{"compound": "MgGeP2 (magnesium germanium phosphide)", "space_group": "P4_12_12, no. 92", "method": "DFT-r2SCAN", "theoretical density [g/cm^3]": 2.86, "formation energy with respect to competing phases [meV per atom]": 75, "E_coh [eV per atom]": 3.42, "experiment": "MgGeP2 (sphalerite, F-43m): density 2.92 g/cm³ (298 K, X-ray)"}
{"compound": "Mg2W3O8", "space_group": "P63mc", "method": "DFT-HSE06", "theoretical smallest valence-to-conduction band separation at the same k-point [eV]": 3.09, "bandgap calculated with spin–orbit coupling (SOC) [eV]": 2.96}
{"compound": "Cr17FeSi36", "space_group": "P4/mmm", "system": "compare: mixture", "method": "LDA against the same mixture relaxed again", "LDA decomposition energy (compound minus competing-phase mixture) [meV per atom]": 17}
{"compound": "Ag2 Ga1 Te3(100)", "space_group": "Imm2, no. 44", "system": "sites: 1", "method": "RPA, on RPBE's structures", "adsorption energy of COOH in the random phase approximation [eV]": 0.00, "adsorption energy of HCOO in the random phase approximation [eV]": -0.27, "RPA adsorption energy difference (COOH minus HCOO) [eV]": 0.27}
{"compound": "HoOs2B2", "space_group": "Fddd", "method": "DFT-r2SCAN", "theoretical density [g/cm^3]": 13.04, "formation energy with respect to competing phases [meV per atom]": -19, "DOS(EF) [per eV per atom]": 0.29}
{"compound": "O6 Pb1 Pt1 Te1", "space_group": "P-31c, no. 163", "method": "DFT-r2SCAN", "optical dielectric constant calculated with r2SCAN": 5.20}
{"compound": "Cu1 Mg23 Mo7 N32 Re1", "space_group": "Cm, no. 8", "method": "r2SCANh", "theoretical bandgap energy [eV]": 2.63}
{"compound": "Cu2GeTe3 (copper germanium telluride)", "space_group": "Imm2, no. 44", "method": "DFT-r2SCAN", "formation energy per atom [eV per atom]": -0.12, "experiment": "Cu2GeTe3 (phase not stated): formation enthalpy -92 kJ/mol (298 K, EMF)"}